DFT results

Calculations on MgCdSSe (P4/mmm, tetragonal) with DFT-LDA (remark: doubtful: it includes the strain energy of another functional's geometry) yield a formation energy from the elements of -0.94 eV per atom.

With DFT (PBEsol), we obtain for GeTe2 (P41212) a formation energy from the elements of 0.09 eV per atom.

With BEEF-vdW, we obtain for a free-standing 2D crystal of Pt3TeS2Se3 (Cm, monoclinic) (1 layer) (remark: doubtful: it includes the strain energy of another functional's geometry) a formation energy from the elements of -0.27 eV per atom.

With DFT (r2SCAN), we obtain for Ge4Sn4Se3STe4 (Pm, monoclinic) (remark: doubtful: it includes the strain energy of another functional's geometry) a formation energy from the elements of -0.20 eV per atom.

Calculations on Mn6Co5Ni (Immm) with DFT (r2SCAN) yield a formation energy from the elements of -0.19 eV per atom.

Calculations on V2MnNi3Ga2 (Pn-3m) with SevenNet-0 (machine-learned potential) yield a formation energy from the elements of -0.29 eV per atom.

With r²SCAN+D3(BJ), we obtain for YInSe3 (R3m, rhombohedral) a formation energy from the elements of -1.43 eV per atom.

With DFT (r2SCAN), we obtain for Ti3Rh2NiGaAl2 (Amm2, orthorhombic) a formation energy from the elements of -0.77 eV per atom.

Calculations on KRbSn2O3 (R-3m, rhombohedral) with MACE-MPA-0 (machine-learned potential) yield a formation energy from the elements of -1.55 eV per atom.

Calculations on Au5Cu2Ni2 (Imm2, orthorhombic) with SevenNet-0 (machine-learned potential) yield a formation energy from the elements of 0.05 eV per atom.

With hybrid DFT (HSE06), we obtain for Ga3NPAs (Imm2, orthorhombic) a formation energy from the elements of -0.28 eV per atom.

With r²SCAN+SOC, we obtain for Y4ScAu5 (P4/mmm, tetragonal) (remark: doubtful: it includes the strain energy of another functional's geometry) a formation energy from the elements of -0.95 eV per atom.

Calculations on CsKPt2O4 (Amm2, orthorhombic) with hybrid DFT (HSE06) (remark: doubtful: it includes the strain energy of another functional's geometry) yield a formation energy from the elements of -0.85 eV per atom.

With DFT (r2SCAN), we obtain for In2GaAl2B3P8 (P222, orthorhombic) a formation energy from the elements of -0.24 eV per atom.

Calculations on Au2Zn2In (P4/mbm, tetragonal) with hybrid DFT (HSE06) (remark: doubtful: it includes the strain energy of another functional's geometry) yield a formation energy from the elements of -0.16 eV per atom.

With DFT (PBEsol), we obtain for Sc2Ir3RuAs4 (C222, orthorhombic) a formation energy from the elements of -0.44 eV per atom.

Calculations on CaPt2Au4 (I4/mmm) with r²SCAN-L yield a formation energy from the elements of -0.39 eV per atom.

Calculations on BaCaHgBi2 (Cmc21, orthorhombic) with hybrid DFT (HSE06) (remark: doubtful: it includes the strain energy of another functional's geometry) yield a formation energy from the elements of -0.83 eV per atom.

Calculations on europium hydride bromide (P4/nmm, tetragonal) with DFT (r2SCAN) yield a formation energy from the elements of -1.64 eV per atom.

Calculations on BaSr2Au3Zn6Ga3 (Fmm2, orthorhombic) with MACE-MPA-0 (machine-learned potential) yield a formation energy from the elements of -0.43 eV per atom.

With GAM, we obtain for PdNiSb4 (P21/c, monoclinic) a formation energy from the elements of -0.01 eV per atom.

Calculations on SnGeSi14C4 (Pm, monoclinic) with rSCAN (remark: doubtful: it includes the strain energy of another functional's geometry) yield a formation energy from the elements of 0.32 eV per atom.

With PET-OMat-S (machine-learned potential), we obtain for Pd2PtAu7Ag (Cm) a formation energy from the elements of -0.07 eV per atom.

Calculations on Sc3SeS2 (Immm, orthorhombic) with r²SCAN+SOC yield a formation energy from the elements of -2.03 eV per atom.

Calculations on Mg6IrZn (I4/mmm, tetragonal) with hybrid DFT (HSE06) yield a formation energy from the elements of -0.16 eV per atom.

Calculations on V3Se4 (C2/m, monoclinic) with DFT (PBEsol) yield a formation energy from the elements of -0.78 eV per atom.

Calculations on Ta5V3Mo4Os4 (P-43m, cubic) with DFT (r2SCAN) yield a formation energy from the elements of -0.38 eV per atom.

With r²SCAN+SOC, we obtain for Rh5Al (P4/mmm, tetragonal) (remark: doubtful: it includes the strain energy of another functional's geometry) a formation energy from the elements of -0.31 eV per atom.

Calculations on Nb3Au (P4/mmm) with PET-OMAD-S (machine-learned potential) yield a formation energy from the elements of -0.10 eV per atom.

With MACE-MPA-0 (machine-learned potential), we obtain for TaPd2Au6 (C2/m) a formation energy from the elements of -0.12 eV per atom.

With PET-OMAD-S+D3(BJ) (machine-learned potential), we obtain for Sn4PtS5Se5 (Cm) a formation energy from the elements of -0.47 eV per atom.

Calculations on InGaO2 (R-3m, rhombohedral) with OFR2 (remark: doubtful: it includes the strain energy of another functional's geometry) yield a formation energy from the elements of -1.55 eV per atom.